Simulation summary

According to r2SCAN+rVV10 on r2SCAN geometries, (100) cleavage of cubic BeTe (No. 216) (cleaved between atomic layers 1.42 Å apart, one surface Be-terminated and the other Te-terminated) (remark: not checked against measurements; the clean faces are a reconstruction, which may need heat to form; may depend on the slab's thickness) has a Griffith work of fracture after relaxation in a 1×1 in-plane cell (both fracture surfaces together) of 3.54 J/m^2.
According to HSE06 on r2SCAN geometries, an O atom (bonded to 2 In and 1 Ga; 3.39 Å from the defect) at an O vacancy with one H 2.5 Å away (charge -1; as H on metal; the missing O was bonded to 3 In and 1 Zn; the metals nearest to the vacant site are In at 1.6 Å, In at 1.8 Å, Zn at 2.7 Å, In at 2.7 Å and In at 3.3 Å) in amorphous InGaZnO_x (In/Ga/Zn molar ratio 5/1/3) (remark: such values missed their lab check; a learned potential made the glass; metals trap two of the electrons, and in HSE06 such forms are almost never as stable as charge +1) has a ¹⁷O C_Q of 4.58 MHz.
At the r2SCAN+rVV10 level, the reaction Ge-Se + HBr → Ge-Br + H-Se of one molecule with one Ge-Se bond in amorphous GeSe2 (at one 2.65 Å bond picked as typical, with the attacked Ge bonded to 3 Se, and the leaving Se to 3 Ge at angles of 97° and 105° to the bond, before the molecule comes) (remark: a learned potential made the glass) shows a net charge on the attacked Ge by Bader partitioning of 0.66 e and a Bader charge on the leaving Se atom of -0.54 e.
According to ωB97M-V//ωB97X-D3(BJ), the gas-phase oxygen transfer TaHCp2 + N2O → TaH(O)Cp2 + N2 (remark: this method missed its lab check on activation energies; strong spin-orbit coupling is left out; a far lower saddle may exist) has an enthalpy barrier at 298 K with respect to the free reactants on the singlet potential energy surface of -4.5 kJ/mol.
According to r2SCAN, orthorhombic Si2N2O (No. 36) (sinoite structure, axes c < b < a, shear on (001) along [010], other stresses relaxed) (remark: on a coarse k-mesh that may miss the band edges) has an energy gap E_g at the strain of maximum r2SCAN stress of 3.62 eV.
At the ωB97M-V//r2SCAN+rVV10 level, the reaction ScBr2* + F* + SiBr4(g) → ScBr3* + SiFBr3(g) at a top Sc atom (originally bonded to 6 F) on ScF3(100) surface at a six-coordinate site (1.62 nm^2 surface supercell) (remark: not checked against measurements; a state may be metastable) shows a ligand uptake energy (negative = exothermic) of 0.13 eV.
At the r2SCAN level, the point defect Mo_i in α-Al2O3 (No. 167) (M_tot = 3 μ_B at q = +3, M_tot = 2 μ_B at q = +2) (remark: the same atoms are lower as another defect; such values missed their lab check) shows a lattice relaxation energy in charge state +3, starting from the relaxed structure of charge state +2 of 1.30 eV, a Huang–Rhys factor in charge state +3, starting from the geometry of charge state +2 of 20, an effective vibrational energy ħΩ of the charge +3 state along the +3/+2 configuration coordinate of 56 meV, a lattice relaxation energy in charge state +2, starting from the relaxed structure of charge state +3 of 1.37 eV, a Huang–Rhys factor in charge state +2, starting from the geometry of charge state +3 of 20 and an effective vibrational energy ħΩ of the charge +2 state along the +3/+2 configuration coordinate of 60 meV.
At the PBEsol on rescaled r2SCAN geometries level, interstitial P in TaSi2 (P6222) (most stable site, P next to 4 Si and 4 Ta, P taken from P2 gas) (remark: not checked against measurements) shows a solution energy without ZPE correction of 2.82 eV and an energy of solution corrected for zero-point vibrations using r2SCAN frequencies of 2.86 eV.